Simulation summary

gaseous VCl3(NEt2)⁻, anion of: trichloro(diethylamido)vanadium by ωB97M-V//ωB97X-D3(BJ) -> ground-state spin multiplicity 3
gaseous Ni(CH3O)(EtCp) by ωB97M-V//ωB97X-D3(BJ) -> ground-state spin multiplicity 3
gaseous Ni(CH2CHCH2)(CH3CH2O) by ωB97M-V//ωB97X-D3(BJ) -> ground-state spin multiplicity 1
gaseous W((CH3)3CNH)Br4 by ωB97M-V//ωB97X-D3(BJ) -> ground-state spin multiplicity 2
gaseous Pd(NH2)(acac)⁻, anion of: (acetylacetonato)(amido)palladium by ωB97M-V//ωB97X-D3(BJ) -> ground-state spin multiplicity 2
gaseous VH(OEt)3⁺, rearranged, cation of: triethoxohydridovanadium by ωB97M-V//ωB97X-D3(BJ) -> ground-state spin multiplicity 3
gaseous CoCp(NMe3)⁺, cation of: (cyclopentadienyl)(trimethylamine)cobalt by ωB97M-V//ωB97X-D3(BJ) -> ground-state spin multiplicity 4
gaseous Mn(CF3)(CO)4⁻, anion of: tetracarbonyl(trifluoromethyl)manganese by ωB97M-V//ωB97X-D3(BJ) -> ground-state spin multiplicity 2